First-principles data

When gaseous WSCl2⁻ (doublet, anion of: dichlorosulfidotungsten) is calculated with r2SCAN-D4//ωB97X-D3(BJ) (remark: a ground state's spin is unsure), the electronic energy of the quartet relative to the doublet is -0.06 eV.
When gaseous Rh(Me-amd)⁺ (doublet, cation of: (N,N'-dimethylacetamidinato)rhodium) is calculated with B2GP-PLYP-D3(BJ)//ωB97X-D3(BJ), the electronic energy of the quartet relative to the doublet is 0.60 eV.
We ran ωB97M-V//ωB97X-D3(BJ) on gaseous MoO(OMe)2⁻ (doublet, anion of: dimethoxooxomolybdenum) and found that its electronic energy of the quartet relative to the doublet is 0.37 eV.
When gaseous Rh(CO)(NO)⁺ (doublet, cation of: carbonyl(nitrosyl)rhodium) is calculated with PBE0-D3(BJ)//ωB97X-D3(BJ), the electronic energy of the quartet relative to the doublet is 0.74 eV.
When gaseous RhOBr2 (name: dibromooxorhodium) is calculated with r2SCAN-D4//ωB97X-D3(BJ), the electronic energy of the quartet relative to the doublet is 0.45 eV.
We ran PBE0-D3(BJ)//ωB97X-D3(BJ) on gaseous RuCl4⁺ (doublet, cation of: ruthenium tetrachloride) and found that its electronic energy of the quartet relative to the doublet is 0.24 eV.
When gaseous FeBr(CO)3 (name: bromotricarbonyliron) is calculated with r2SCAN-D4//ωB97X-D3(BJ) (remark: a ground state's spin is unsure), the electronic energy of the quartet relative to the doublet is 0.33 eV.
We ran PBE0-D3(BJ)//ωB97X-D3(BJ) on gaseous Ru(C4H6)⁻ (doublet, anion of: (butadiene)ruthenium) and found that its electronic energy of the quartet relative to the doublet is 0.19 eV.
We ran B2GP-PLYP-D3(BJ)//ωB97X-D3(BJ) on gaseous NiI(NH2)⁺ (doublet, rearranged, cation of: amidoiodonickel) (remark: a ground state's spin is unsure) and found that its electronic energy of the quartet relative to the doublet is 0.80 eV.
We ran r2SCAN-D4//ωB97X-D3(BJ) on gaseous PtOBr2⁻ (doublet, anion of: dibromooxoplatinum) and found that its electronic energy of the quartet relative to the doublet is 0.04 eV.
When gaseous RuOI2⁻ (doublet, anion of: diiodooxoruthenium) is calculated with B2GP-PLYP-D3(BJ)//ωB97X-D3(BJ), the electronic energy of the quartet relative to the doublet is 0.33 eV.
We ran ωB97M-V//ωB97X-D3(BJ) on gaseous Ir(hfac)⁻ (doublet, anion of: (hexafluoroacetylacetonato)iridium) (remark: spin-contaminated) and found that its electronic energy of the quartet relative to the doublet is 0.38 eV.
We ran r2SCAN-D4//ωB97X-D3(BJ) on gaseous W(CO)2(PH3)⁺ (doublet, cation of: dicarbonyl(phosphine)tungsten) (remark: a ground state's spin is unsure) and found that its electronic energy of the quartet relative to the doublet is 0.25 eV.
When gaseous RuO(OH) (name: hydroxooxoruthenium) is calculated with r2SCAN-D4//ωB97X-D3(BJ) (remark: a ground state's spin is unsure), the electronic energy of the quartet relative to the doublet is -0.03 eV.
We ran r2SCAN-D4//ωB97X-D3(BJ) on gaseous W(CO)2⁻ (doublet, anion of: dicarbonyltungsten) and found that its electronic energy of the quartet relative to the doublet is 0.26 eV.
When gaseous RuMeCl3⁺ (doublet, cation of: trichloro(methyl)ruthenium) is calculated with PBE0-D3(BJ)//ωB97X-D3(BJ), the electronic energy of the quartet relative to the doublet is 0.06 eV.
We ran ωB97M-V//ωB97X-D3(BJ) on gaseous IrOCl⁺ (doublet, cation of: chlorooxoiridium) and found that its electronic energy of the quartet relative to the doublet is 0.45 eV.
When gaseous TaOCl⁻ (doublet, anion of: chlorooxotantalum) is calculated with r2SCAN-D4//ωB97X-D3(BJ), the electronic energy of the quartet relative to the doublet is 0.23 eV.
We ran B2GP-PLYP-D3(BJ)//ωB97X-D3(BJ) on gaseous ZrH2⁻ (doublet, anion of: zirconium dihydride) (remark: spin-contaminated) and found that its electronic energy of the quartet relative to the doublet is 0.19 eV.
We ran PBE0-D3(BJ)//ωB97X-D3(BJ) on gaseous NiH(acac)⁺ (doublet, cation of: (acetylacetonato)hydridonickel) and found that its electronic energy of the quartet relative to the doublet is 0.26 eV.
We ran r2SCAN-D4//ωB97X-D3(BJ) on gaseous RuOCl2⁺ (doublet, cation of: dichlorooxoruthenium) and found that its electronic energy of the quartet relative to the doublet is 0.11 eV.
We ran r2SCAN-D4//ωB97X-D3(BJ) on gaseous RuCp (name: (cyclopentadienyl)ruthenium) and found that its electronic energy of the quartet relative to the doublet is 0.28 eV.
We ran ωB97M-V//ωB97X-D3(BJ) on gaseous MoOCl(OH)⁻ (doublet, anion of: chloro(hydroxo)oxomolybdenum) and found that its electronic energy of the quartet relative to the doublet is 0.37 eV.
When gaseous Mo(cod)(CO)2⁻ (doublet, anion of: dicarbonyl(1,5-cyclooctadiene)molybdenum) is calculated with r2SCAN-D4//ωB97X-D3(BJ), the electronic energy of the quartet relative to the doublet is 0.36 eV.